Computed values

crystal; case; theory; remark; final-state energy on the reaction path, measured from the unreacted neutral dangling bond and isolated H2 [eV]
an N dangling bond (backed by two Ga and one Al) near the interface of Si3N4 on the polar faces of Al0.25Ga0.75N; 1.0 Å into the Al0.25Ga0.75N from interface 2, the N face, (000-1), of Al0.25Ga0.75N against Si3N4, total charge 0, reaction: N• + H2 → N-H + H; LC-ωPBE; "one path at one site in one model; the dangling bond's spin starts on another atom; the bonds that change differ from those named; the released atom ends up bonded, not free; an end point may not be fully relaxed; the path dips below its end; not checked against measurements"; 0.14
a Si dangling bond (backed by three C) near the interface of SiO2 on 4H-SiC(1-100); 0.3 Å into the 4H-SiC from interface 2, total charge 0, reaction: Si• + H2 → Si-H + H; r²SCAN+rVV10; "one path at one site in one model; the end was held apart, and is no minimum; the same calculation in HSE06 missed its lab check"; 0.75
threefold-coordinated Ga atom with one dangling bond and three N neighbours, near the interface between SiO2 and GaN(1-100); 0.7 Å into the GaN from interface 2, total charge 0, reaction: Ga• + H2 → Ga-H + H; r2SCAN meta-GGA; "one path at one site in one model; the end was held apart, and is no minimum; not checked against measurements"; 1.30